Relaxed structures from a DFT study of these cases:
- 3-hexyne adsorbed on bare cubic TaN(100), distorted
- the reaction hexyne → C6H9* + H* (by C-H scission, on the surface's metal atoms; hexyne = 3-hexyne) on bare cubic TaN(100), distorted
- the reaction hexyne → C6H10* (in which its C bonds to the surface's N; hexyne = 3-hexyne) on bare cubic TaN(100), distorted
- the reaction hexyne → C6H9* + H* (by C-H scission, with the H going to the surface's N; hexyne = 3-hexyne) on bare cubic TaN(100), distorted

They can include metastable forms and reference structures, such as a clean host or a free molecule. Learned potentials proposed many of the starting structures, and made any amorphous part.

A slab (C6H10N48Ta48), relaxed in r2SCAN+rVV10 with the first 32 atoms held:
112
Lattice="12.4087 0 0 0 12.4087 0 0 0 27.5" pbc="T T F"
N 0 0 6
N 3.102 0 6
N 6.204 0 6
N 9.306 0 6
Ta 1.551 1.551 6
Ta 4.653 1.551 6
Ta 7.755 1.551 6
Ta 10.858 1.551 6
N 0 3.102 6
N 3.102 3.102 6
N 6.204 3.102 6
N 9.306 3.102 6
Ta 1.551 4.653 6
Ta 4.653 4.653 6
Ta 7.755 4.653 6
Ta 10.858 4.653 6
N 0 6.204 6
N 3.102 6.204 6
N 6.204 6.204 6
N 9.306 6.204 6
Ta 1.551 7.755 6
Ta 4.653 7.755 6
Ta 7.755 7.755 6
Ta 10.858 7.755 6
N 0 9.306 6
N 3.102 9.306 6
N 6.204 9.306 6
N 9.306 9.306 6
Ta 1.551 10.858 6
Ta 4.653 10.858 6
Ta 7.755 10.858 6
Ta 10.858 10.858 6
N 4.6 1.332 8.102
N 10.8 1.469 8.133
N 1.597 1.732 8.097
N 7.816 1.721 8.136
Ta 6.03 3.083 8.146
Ta 9.373 3.256 8.144
N 1.597 4.472 8.107
N 7.623 4.54 8.096
N 10.983 4.811 8.114
Ta 9.23 6.065 8.149
Ta 2.91 6.202 8.125
N 4.638 7.582 8.141
N 10.844 7.589 8.114
N 7.777 7.809 8.122
N 1.625 7.967 8.109
Ta 3.332 9.316 8.139
Ta 9.454 9.326 8.1
N 1.592 10.695 8.093
N 4.635 11.041 8.1
Ta 9.17 12.382 8.113
Ta 0.149 0.03 8.199
Ta 2.894 0.007 8.161
Ta 3.327 3.09 8.157
N 4.623 4.794 8.2
Ta 0.184 6.23 8.167
Ta 6.073 9.267 8.228
Ta 12.334 9.324 8.21
N 7.758 10.665 8.154
N 10.868 11.042 8.153
Ta 6.306 12.396 8.233
Ta 12.35 3.104 8.262
Ta 6.242 6.172 8.476
Ta 4.773 1.427 10.208
Ta 7.626 1.398 10.231
Ta 1.425 1.637 10.223
Ta 10.96 1.689 10.232
Ta 1.432 4.586 10.212
Ta 10.991 4.577 10.228
N 2.961 6.213 10.24
Ta 1.437 7.879 10.209
Ta 11.04 7.886 10.214
Ta 1.445 10.791 10.216
Ta 11.007 10.755 10.247
Ta 4.78 10.883 10.224
Ta 7.645 10.949 10.249
N 3.15 3.115 10.34
N 9.496 6.242 10.269
Ta 7.792 7.667 10.32
N 9.368 9.346 10.34
N 6.231 3.035 10.439
N 9.291 3.116 10.378
Ta 4.732 7.698 10.355
N 3.136 9.322 10.366
N 3.072 12.404 10.368
N 9.31 12.407 10.352
N 12.373 0.028 10.534
Ta 7.713 4.725 10.473
Ta 4.753 4.799 10.484
N 0.014 6.225 10.513
N 6.27 9.275 10.564
N 0.019 3.106 10.905
N 6.18 12.379 10.908
N 0.035 9.343 10.955
N 4.966 6.3 11.816
C 7.44 6.134 11.927
C 6.109 5.566 12.178
H 8.384 8.089 12.33
H 4.372 3.386 12.808
H 10.093 6.338 12.885
C 8.075 7.128 12.858
H 6.784 3.943 13.403
C 5.995 4.703 13.437
C 4.641 4.042 13.649
C 9.332 6.669 13.596
H 7.319 7.5 13.56
H 3.848 4.784 13.748
H 9.087 5.821 14.236
H 9.753 7.466 14.214
H 6.226 5.338 14.305
H 4.647 3.415 14.543
